Calculated properties

formula; symmetry; system; theory; remark; result
hafnium oxide; -; Hf primary knock-on atom (PKA), m-phase (baddeleyite), a < b < c, β = 99°, 7 oxygen neighbours, supercell of 192 atoms at 0 K, launched along [-1 -0.09 0.02], 47° from pointing at a bonded neighbour, closest approach of the path line 0.8 Å to the O atom 3.5 Å ahead; r2SCAN molecular dynamics; -; "farthest excursion of the struck atom (after a recoil of 11.9 eV) 1.58 Å; farthest excursion of the struck atom (after a recoil of 14.3 eV) 1.98 Å; farthest excursion of the struck atom (after a recoil of 17.2 eV) 2.39 Å; farthest excursion of the struck atom (after a recoil of 20.6 eV) 2.66 Å; farthest excursion of the struck atom (after a recoil of 24.8 eV) 2.91 Å; farthest excursion of the struck atom (after a recoil of 29.7 eV) 3.16 Å"
amorphous ternary oxide containing indium and gallium in a mole ratio of 3 to 1; -; In atom (bonded to 7 O at 2.11 to 2.64 Å), quenched structure 7, no defects; LAK on r2SCAN geometries; "such values missed their lab check, which had only other elements; a learned potential made the glass"; quadrupole coupling C_Q of ¹¹⁵In 268 MHz
the reaction Ru(acac)2(CO)2* → Ru(CH3C(O)CHC(CH2)O)(acac)(CO)2* + H* on Ru(0001) precovered with 7.5 O per nm²; -; 1.59 nm² cell, acac: acetylacetonate; harmonic transition-state theory on optB88-vdW//rev-vdW-DF2; "the same calculation in rev-vdW-DF2 missed its lab check on clean surfaces' barriers; may be too fast, as any rise to the separated fragments isn't counted"; "log10 of the forward rate constant in s⁻¹ (200 °C) 11.7; log10 of the forward rate constant in s⁻¹ (300 °C) 11.9; log10 of the forward rate constant in s⁻¹ (400 °C) 12.1"
formation of CH3* and Br* from CH3Br* on the Mo/N-terminated β-Mo2N(001) slab; -; -; rev-vdW-DF2; a structure isn't fully relaxed; "C-Br distance in the transition state (breaking bond) 2.56 Å; magnitude of the transition state's imaginary frequency (rigid slab) 177 cm-1; net Bader charge on the adsorbate in the transition state -0.48 e; zero-point correction to the forward barrier -0.10 eV"
sapphire (alumina); -; hafnium-gallium pair (Hf_Al–Ga_Al), charge 0, spin 1/2, about C3 symmetry, nucleus: Al with 6 O at 1.84 to 1.99 Å, 3.37 Å from the atom with the most spin, mean of 3 alike; PBEsol on HSE06 geometries; "this charge is never the stable one; the isotropic part lacks core polarization"; "isotropic ²⁷Al hyperfine coupling a 6.21 MHz; axial ²⁷Al hyperfine coupling b (A∥ = a + 2b) 0.49 MHz"
WS2; -; recoiling S atom, 2H polytype, bonded to 3 W, 150-atom cell at 0 K, at r2SCAN+rVV10's lattice, kicked about 3° off [000-1], 128° from pointing at a bonded neighbour, on a line that passes 0.2 Å from the W atom 4.7 Å ahead, one trajectory after a recoil of 9.09 eV; r2SCAN molecular dynamics; -; "potential energy over the perfect crystal's (at 42.52 fs) 8.16 eV; potential energy over the perfect crystal's (at 58.44 fs) 8.32 eV; potential energy over the perfect crystal's (at 90.29 fs) 7.42 eV; potential energy over the perfect crystal's (at 132.76 fs) 8.32 eV; potential energy over the perfect crystal's (at 196.1 fs) 8.13 eV; potential energy over the perfect crystal's (at 296.95 fs) 7.40 eV"
gas-phase ligand exchange Rh(EtCp)(CO)2 + AlH3 → RhH(CO)2 + AlH2(EtCp); -; -; PW6B95-D3(BJ)//ωB97X-D3(BJ); not checked against measurements; transition-state enthalpy at 298 K (relative to the separated reactants, singlet path, step 2 of 2) -38.7 kJ/mol
amorphous ternary oxide containing indium and gallium in a mole ratio of 1 to 2; -; "O atom (of a hydroxyl; neighbours Ga at 1.90 Å (which has 4 O), Ga at 1.95 Å (5 O); H at 1.002 Å; 1.0 Å from the defect) at interstitial H (charge +1; as a hydroxyl; nearest metals Ga at 2.2 Å, Ga at 2.4 Å, Ga at 2.5 Å, In at 2.9 Å and Ga at 3.3 Å), smeared by 1 eV, energy axis anchored to the peak position measured for ZnO"; r2SCAN with half a core hole; "not checked against measurements; a learned potential made the glass"; "peak cross-section of the O K-edge absorption (1st of 2 peaks) 0.91 Mb; peak cross-section of the O K-edge absorption (2nd of 2 peaks) 1.38 Mb"
an adlayer of NH on Al-terminated Ni2Al3(10-11); -; 1.21 nm² cell; rev-vdW-DF2; the surface itself rearranges; "work function (12.4 per nm²) 2.93 eV; mean Bader charge per adsorbate (12.4 per nm²) -1.65 e; work function (13.2 per nm²) 2.99 eV; mean Bader charge per adsorbate (13.2 per nm²) -1.60 e"
amorphous indium gallium zinc oxide with an atomic ratio of In:Ga:Zn = 1:1:2; -; "O atom (bonded to 2 In and 1 Ga; 3.90 Å from the defect) at an O vacancy holding one H (charge +1; as H on metal; the missing O was bonded to 1 Ga and 2 Zn; nearest metals Ga at 1.9 Å, Zn at 1.9 Å, Zn at 2.5 Å, Ga at 3.3 Å and Zn at 3.4 Å)"; r2SCAN meta-GGA; "such values missed their lab check; a learned potential made the glass"; "quadrupole coupling C_Q of ¹⁷O 5.12 MHz; field-gradient asymmetry η 0.58"
Ge•(Si₂Ge) dangling bond near the relaxed Si0.25Ge0.75(001)/SiO2 boundary; -; 0.9 Å into the Si0.25Ge0.75 from interface 1, total charge 0, reaction: Ge-H + H2O → Ge-OH + H2; r2SCAN+rVV10; "one path at one site in one model; an end point may not be fully relaxed; the reactants have a lower arrangement; not checked against measurements"; energy of the initial state relative to the neutral passivated site alone and H2O in the gas -0.38 eV
V substituted at the Pd position in non-crystalline Pd80Si20; -; unweighted average over sites; RPBE on r2SCAN geometries; "not checked against measurements; a learned potential made the glass; some hops differ from the host atom's; sites were chosen for an easy hop of the host's atom"; binding energy to a neighbouring Pd vacancy (positive if they attract) -0.14 eV
TiO2 in the rutile structure with 4 V in place of Ti and 1 vacant Ti site for every 12 formula units; -; most stable configuration found, fully relaxed cell, P1 symmetry, parent rutile axes a ≤ b, monodomain response at 0 K and fixed strain; DFT-LDA; "the same calculation in r2SCAN+rVV10 missed its lab check; the cell is polar, so this may be a frozen ferroelectric's response; undoped rutile TiO2 comes out much too soft"; "mean static permittivity 103; static permittivity along a 86.2; static permittivity along b 96.8; static permittivity along c 125"
(110)-oriented disilicon dinitride oxide surface; Cmc21, No. 36; sinoite structure, axes c < b < a, 18.7 Å slab, relaxed in the 1×1 cell, cut between atomic planes 1.47 Å apart, with N outermost on both sides, for the N atom 1.14 Å below the outermost atom; r2SCAN meta-GGA; -; "outward displacement from the bulk site -0.02 Å; lateral displacement from the bulk site 0.02 Å; Bader charge -2.32 e; shortest N-Si distance 1.673 Å"
amorphous ternary oxide containing gallium and zinc in a mole ratio of 5 to 1; -; "O atom (bonded to 3 Ga; 2.91 Å from the defect) at an O vacancy holding two H (charge 0; as two H on metals; the missing O was bonded to 3 Ga; nearest metals Ga at 1.8 Å, Ga at 2.1 Å, Ga at 2.2 Å, Ga at 3.1 Å and Zn at 3.4 Å)"; LAK on r2SCAN geometries; "such values missed their lab check; a learned potential made the glass"; quadrupole coupling C_Q of ¹⁷O 4.47 MHz
platinum; Fm-3m, No. 225; Pt-site Os impurity at the 60° dislocation (b = 1/2⟨110⟩), slip vector 1/2⟨110⟩ on (111), line sense along ⟨110⟩, one defect per 8.3 Å of dislocation length; RPBE on PBEsol geometries; "the same calculation in r2SCAN missed its lab check in other metals; only the best place tried, as it's hardly bound or is repelled"; binding energy to the dislocation (positive if they attract) 0.00 eV